At the r2SCAN on r2SCAN+rVV10 geometries level, a surface Cu atom (bonded to 7 Cu, and to Zn of the adsorbate; level with the adsorbate-free surface's top heavy atom; one of 4 alike) beside the adsorbed product of the step ZnEt2 → ZnEt* + Et* on uncovered (110) face of copper (at a coverage of 0.93/nm²) (remark: the product may have lower forms) shows a ground-state Bader charge of Cu of -0.03 e and a Cu Bader charge (core-hole state, incl. hole charge) of 0.41 e.